Compound	Space group	System	Method	Remark	Result
LaAg4Ga2	I4/mmm, no. 139	-	DFT-r2SCAN	-	volumetric mass density 8.667 g/cm^3; average nearest-neighbor distance 2.790 Å; lattice parameter a 7.071 Å; c 5.439 Å; average distance from the Ga site to its 10 nearest neighbors 2.863 Å
MgPbSn2Te4	P2/m	-	DFT-HSE06	-	heat of formation -0.46 eV atom⁻¹
BaPd2Ga	R-3m, no. 166	-	SevenNet-l3i5 (machine-learned potential)	without LO-TO splitting	maximum zone-center phonon frequency (no LO-TO splitting) 175 1/cm
T′-La2CuO4	I4/mmm	+3% biaxial strain in the (110) plane, other dimensions held	OFR2	-	mean density of states in a window of roughly ±0.2 eV centred on E_F 0.118 states/eV per atom
TaMo5	P-3m1, no. 164	-	PET-OMat-S (machine-learned potential)	-	V/N 16.1 Å^3/atom
PbSc2SnO6	R3, no. 146	-	DFT-HSE06	-	electron effective mass 0.72 m0
Hf3TeS2H3Br3	Cm, no. 8	-	HSE06+D3	-	V/N 19.2 Å^3/atom
chalcopyrite-type CuPN2	-	-	DFT-HSE06	-	calculated band gap E_g 3.35 eV